Simulation summary

* Mg₆S₄SeTe (space group Cm, No. 8): GGA-PBEsol E_f -1.26 eV per atom
* tetragonal perovskite strontium stannate, at 3 GPa: r²SCAN (remark: doubtful) reciprocal of the direction-averaged inverse hole effective mass 1.813 mₑ
* palladium monotelluride (space group Fm3̄m, No. 225), +1.5% biaxial strain in the (001) plane, other dimensions held: r²SCAN N(E) within ~0.2 eV of EF 0.596 states/eV per atom, average Fermi velocity 9.752 10⁵ m/s, E_strain 7.358 meV/atom, average in-plane stress (σxx + σyy)/2 (tensile > 0) 3.475 GPa
* CoNiCu (space group P3m1, No. 156), at 12 GPa: rSCAN cell volume per atom 10.4 Å³ per atom
* C26H12S8 (space group P-1): mBEEF (remark: doubtful: it includes the strain energy of another functional's geometry) E_f 0.07 eV per atom
* LaAl4ScO9 (space group Cm): MACE-MPA-0 (machine-learned potential) (remark: without LO-TO splitting) highest Γ-point phonon frequency 853 cm⁻¹
* CH₄N₂O (space group P4/nmm, No. 129): r²SCAN+D3(BJ) C11 39.14 GPa, C12 14.36 GPa, C13 16.63 GPa, C33 70.01 GPa, C44 -1.43 GPa
* PuAl₃ (space group R3̄m, No. 166), +3.6% uniaxial strain along [11-20]: GGA-PBEsol (remark: not the ground state) mean transverse strain ε_trans -0.952 %
* CdTiN₂ (space group P3m1, No. 156), on the lattice of ZnTiN2: r²SCAN (remark: doubtful) effective mass of electrons 0.99 mₑ
* UV2 (space group Fd-3m): GGA-PBEsol cell volume per atom 15.5 Å³ per atom
* InAl3As3Bi (space group Amm2): HSE calculated band gap 0.70 eV
* MnNi₇ (space group Cmmm, No. 65), on the lattice of MnPd7: r²SCAN magnetization M 1.18 μB per atom
* vanadyl molybdate (space group P4/n, No. 85): PBEsol+SOC magnetization M 0.13 μB per atom
* Rh7Ag (space group Fm-3m): GFN1-xTB (tight binding) isotropic aggregate VP 4.571 km/s, isotropic aggregate VS 2.033 km/s, θD from the mean sound velocity 278.1 K
* Mn2GeSe4 (space group I-42m), -2.4% uniaxial strain along [001], other dimensions held: r²SCAN (remark: doubtful: it relaxed to a cell whose proportions differ from the given one's by over 8%) effective mass of electrons 0.87 mₑ
* Zr₂VAl₃ (space group R3̄m, No. 166), spins alternating (0001) planes: DFT-LDA (remark: doubtful: it includes the strain energy of another functional's geometry) total energy referenced to the ferromagnetically initialised calculation -22.17 meV per V atom